With r2SCAN+rVV10, we obtain for cesium bismuth bromide perovskite a reaction energy for loss of bromine as a solid of 1.20 eV per Br atom and a first-step mass loss due to Br release of 15.6 %. With optB86b-vdW, we obtain for Cs2PdBr4 [P4/mmm] (remark: the crystal is unstable) a reaction energy for loss of bromine as a solid of 0.51 eV per Br atom. With optB86b-vdW, we obtain for vacancy-ordered double perovskite Cs2PdBr6 [Fm-3m] a reaction energy for loss of bromine as a solid of 0.50 eV per Br atom. With r2SCAN+rVV10, we obtain for rhombohedral Al1 Br6 Fe1 [R3] a reaction energy for loss of bromine as a solid of 0.58 eV per Br atom and a first-step mass loss due to Br release of 5.7 %.